Calculated properties

Task: estimate the PBE result for Pd$_{2}$CsP$_{2}$ in I4/mmm, #139.
Answer: density ρ 5.44 g/cm^3, E$_{hull}$ (compound itself excluded from the hull) 35 meV atom⁻¹, cohesive energy E$_{c}$ 3.50 eV atom⁻¹ and DOS at the Fermi level 0.46 per eV per atom

Task: estimate the r2SCAN+rVV10 result for CsLaRh4As4 in P4/mmm.
Answer: V/N 21.2 Å3/atom

Task: estimate the r2SCAN+rVV10 result for Al$_{2}$Pt$_{2}$BaLi in P-3m1, #164.
Answer: V/N 20.5 Å3/atom

Task: estimate the PBEsol result for MgO: MgO with 2 B and 1 H added, and 3 Mg removed, in charge state −2, structure 7f6306.
Answer: E − E$_{initial}$ -3.59 eV

Q: What does optB86b-vdW give for CuRa in R-3m, #166?
A: The net magnetic moment μ is 0.00 Bohr magnetons per atom.

Task: estimate the r2SCAN result for Pd$_{2}$LiH in P-3m1, #164.
Answer: net magnetic moment μ 0.00 Bohr magnetons per atom

Task: estimate the learned potential, on a structure that it relaxed and DFT didn't result for the (001) Hf$_{2}$SiAs$_{3}$ surface in P-4m2, #115.
Answer: H adsorption energy from a machine-learned potential (structure relaxed with the same potential) -0.38 eV, E$_{ads}$(OH) from MLIP relaxation 0.21 eV and hydrogen adsorption energy minus OH adsorption energy, relaxed and evaluated with a machine-learning interatomic potential -0.59 eV

Task: estimate the r2SCAN result for NdBO3 in P21/m (remark: 4f moments left out).
Answer: net magnetic moment μ 0.00 Bohr magnetons per atom

Q: What does LDA give for BaRaO$_{2}$ in P-3m1, #164?
A: The V/N is 21.1 Å3/atom.

Task: estimate the r2SCAN result for Al$_{2}$Ni$_{3}$Si in Cmmm, #65.
Answer: calculated band gap 0.00 eV

Task: estimate the PET-MAD corrected by r2SCAN, by classical dynamics result for Cs3MgH5 in I4/mcm (remark: an upper limit).
Answer: log10 H self-diffusivity (or upper limit) in MD simulations with a DFT-corrected force field at T = 600 K and 2% H-site vacancy concentration -5.65 cm²/s and log₁₀ of the 600 K H ionic conductivity σ (H vacancy fraction 2%, may be an upper limit) -0.87 log₁₀ of S/cm

Task: estimate the r2SCAN result for WMo7N12 in C2.
Answer: ΔE$_{f}$ -0.49 eV atom⁻¹

Task: estimate the the study of a defect (r2SCAN+rVV10, against HSE06's band edges, with one trapped carrier's self-interaction removed) result for a P-on-S substitution ($\mathrm{P_{S}}$) in KLuS$_{2}$ (potassium lutetium sulfide) in R-3m, #166.
Answer: ΔH$_{f}$ of the defect at E$_{F}$ = E$_{VBM}$ + E$_{g}$/2 in its most favorable growth limit 1.20 eV, hν_max of the emission band 1.40 eV and classical capture barrier height in the configuration coordinate diagram 0.97 eV

Q: What does r2SCAN+rVV10 give for the (211) face of AlSbO$_{4}$ (aluminum antimonate) in I4$_{1}$md, #109 (remark: may be polar)?
A: The surface energy γ is 2.08 J m⁻².

Q: What does r2SCAN+rVV10 give for the (001) BiYO$_{2}$Cl$_{2}$ surface in Imma, #74?
A: The ionisation potential (IP) with the slab's exchange-correlation functional is 7.53 eV and the E$_{vac}$ − E$_{CBM}$ with the slab's XC functional is 3.28 eV.

Task: estimate the r2SCAN result for NdTa3S6 in P6322.
Answer: ΔE$_{f}$ -1.56 eV atom⁻¹

Task: estimate the r2SCAN result for the (100) RhRe surface in Pmma, #51.
Answer: work function Φ 5.28 eV

Q: What does r2SCAN give for AlBa$_{2}$SbO$_{6}$ in R-3m, #166?
A: The E$_{b}$ (hydrogenic donor) is 36.97 meV, the donor Bohr radius is 11.7 Å and the effective static dielectric constant seen by a point charge is 16.4.

Task: estimate the r2SCAN result for magnesium-doped InP with a dopant concentration of 10^16.3 cm⁻³, grown at 750 °C and anion share 1.
Answer: decimal logarithm of the hole number density per cubic centimetre 16.29, log10 of the number of compensating elementary charges per cm³ 13.93 and dopant supersaturation -0.219 eV

Task: estimate the HSE (33% exact exchange) defect energies in mass action result for ZnTe–CdTe alloy (35% CdTe) doped with As to 10^17.8 cm⁻³ and grown at 800 °C at anion share 0.6.
Answer: decimal logarithm of the hole number density per cubic centimetre 17.63, log10 of the number of compensating elementary charges per cm³ 12.73 and dopant supersaturation -0.303 eV

Task: estimate the r2SCAN+rVV10 result for Pd$_{3}$LaS$_{4}$ in Pm-3n, #223.
Answer: density ρ 6.36 g/cm^3, E$_{hull}$ (compound itself excluded from the hull) -37 meV atom⁻¹, cohesive energy E$_{c}$ 4.86 eV atom⁻¹ and DOS at the Fermi level 0.44 per eV per atom

Task: estimate the PBE result for La$_{3}$Si$_{2}$ in P4/mbm, #127.
Answer: calculated band gap 0.00 eV

Q: What does PBE give for the (001) surface of B11 ZrAg in P4/nmm?
A: The surface energy γ is 1.08 J m⁻².

Q: What does PBE give for PdPtBe2 in Fm-3m?
A: The V/N is 11.4 Å3/atom.